DFT results

near-interface O vacancy in SiO2/4H-SiC(11-20), 2-coordinated site (all Si) in amorphous SiO2, 1.7 Å away from interface 2 / TASK (remark: one site in one model; a metastable level in HSE06; the defect moves or rebonds away from this site; the same calculation in HSE06 missed its lab check) / E_t − E_v (+2/+1), 4H-SiC 0.88 eV / E_t − E_v (+1/0), 4H-SiC 0.72 eV
interstitial hydrogen near the 4H-SiC(0001)/Al2O3 interface, 4.9 Å into the amorphous Al2O3 from interface 1, the Si face, (0001), of 4H-SiC against Al2O3, bonded to 1 O at charge +1, bonded to 2 Al at charge -1 / r²SCAN (remark: one site in one model; a metastable level in HSE06; its depth differs with its charge; the same calculation in HSE06 missed its lab check) / E_t − E_v (0/-1), 4H-SiC 0.03 eV